{"compound": "Cd2S3Zn", "space_group": "No. 8", "method": "DFT (r2SCAN)", "atomic volume [Å3/atom]": 23}
{"compound": "TaTiSi2", "system": "(11-20) film, about 7 Å thick ({110} on the underlying cubic axes)", "method": "DFT (PBEsol)", "WF [eV]": 4.6}
{"compound": "Cs2HgSnTe4", "space_group": "No. 121", "method": "r²SCAN+D3(BJ)", "CBM effective mass [m_0]": 0.33}
{"compound": "FMnSe", "space_group": "No. 156", "system": "nanosheet, 4L", "method": "r²SCAN+rVV10", "electronic density of states near the Fermi level (within about 0.2 eV) [states/eV per atom]": 0.318, "spin polarization near the Fermi level [%]": 99.99, "maximum atom-resolved spin moment [μ_B]": 4.009}
{"compound": "Ir5W4Zn", "space_group": "No. 123", "method": "MACE-MPA-0 (machine-learned potential)", "lowest zone-centre optic mode frequency (negative when imaginary) [cm-1]": 46.71}
{"compound": "N3WY", "space_group": "No. 15", "method": "hybrid DFT (HSE06)", "calculated E_gap [eV]": 3.4}
{"compound": "Pd3AuZn", "space_group": "C2/c", "system": "(001) surface, 6.8 Å film", "method": "DFT (r2SCAN)", "mean nearest-neighbour distance [angstrom]": 2.702, "geometric slab thickness excluding atomic radii [angstrom]": 4.752, "shortest nearest-neighbor distance [angstrom]": 2.645}
{"compound": "Se10Ta4W", "system": "nanosheet", "method": "vdW-DF-cx", "electronic density of states near the Fermi level (within about 0.4 eV) [states/eV per atom]": 0.470}
{"compound": "AlTe2Y6 (10-10)", "space_group": "No. 189", "system": "7.1 Å thin film", "method": "DFT (r2SCAN)", "specific surface energy [J m-2]": 0.7}
{"compound": "BaTbAgTe3", "space_group": "Cmcm", "method": "DFT (PBEsol)", "remark": "not the ground state", "calculated E_gap (HOMO-LUMO) [eV]": 0.038}
{"compound": "Pb7SSe4Te2", "space_group": "No. 12", "system": "neutral point defect Vac_{Pb} (site 3 of 4), 42-atom supercell", "method": "DFT (LDA)", "calculated maximum gap around the Fermi energy [eV]": 0.547, "calculated E_gap (HOMO-LUMO) [eV]": 0.000}
{"compound": "cubic tin(IV) oxide", "space_group": "No. 205", "system": "point defect Y_{Sn}, substituted fraction x = 1/8", "method": "DFT (PBEsol)", "M_tot per cell [μ_B]": 1, "maximum atom-resolved spin moment [μ_B]": 0.086}